{"formula": "Ag₂AuCoO₄", "sg": "Pm", "xc": "hybrid DFT (HSE06)", "net spin moment [μB per atom]": 0.00}
{"formula": "Pb3MgZnTe5", "sg": "R3m", "xc": "DFT-PBEsol", "lowest ω_opt(Γ) (< 0 if imaginary) [cm⁻¹]": 29.45}
{"formula": "InBrCl₂", "sg": "P1", "xc": "r2SCAN+D4", "computed bandgap [eV]": 3.60}
{"formula": "PbGeO₄", "sg": "I4̄m2", "xc": "PET-OMat-S (machine-learned potential)", "volume per atom [A^3/atom]": 13.8}
{"formula": "AsP7S12", "sg": "P1", "xc": "HISS+SOC", "remark": "doubtful: it includes the strain energy of another functional's geometry", "enthalpy of mixing ΔH_mix from the P21/c end members As₂S₃ and P₂S₃ [meV/atom]": -1.100}
{"formula": "BaSrNBr", "sg": "R3m", "xc": "vdW-DF2", "volume per atom [A^3/atom]": 28.4}
{"formula": "ThSiSe", "sg": "I4/mmm", "xc": "PET-MAD-S 1.6 (machine-learned potential)", "lowest ω_opt(Γ) (< 0 if imaginary) [cm⁻¹]": -87.93}
{"formula": "zinc aluminum selenide", "sg": "P4̄2m", "case": "+1.5% [110] uniaxial strain", "xc": "SevenNet-l3i5 (machine-learned potential)", "E_strained − E_unstrained [meV/atom]": 1.196, "σ_uniaxial (tensile > 0) [GPa]": 1.035}